| crystal | symmetry | case | functional | remark | surface energy γ [J/m^2] |
|---|---|---|---|---|---|
| thallium indium selenide (101) | I$\bar{4}$2d, No. 122 | - | r²SCAN+rVV10 | - | 0.4 |
| KTaP$_2$O$_8$ (11$\bar{2}$) | C2/m, No. 12 | - | r2SCAN | - | 0.5 |
| Cu$_2$Ti$_4$O (311) | Fd$\bar{3}$m, No. 227 | - | r2SCAN | - | 2.2 |
| NbAcO$_4$ (114) | I4$_1$/a, No. 88 | - | r2SCAN | - | 0.9 |
| Sc2ZrTaOs4 | P4/mmm | (103) surface | r2SCAN | - | 3.0 |
| ScRh2Ga | Fm-3m | (331) surface | r2SCAN | - | 2.0 |
| SnZn$_2$Rh$_4$Ge (100) | P4/mmm, No. 123 | - | r²SCAN+rVV10 | - | 1.8 |
| Cr$_3$Fe$_2$O$_{12}$ (001) | Pbcn, No. 60 | - | r²SCAN+U+rVV10 | perhaps lowered by a distortion | 0.6 |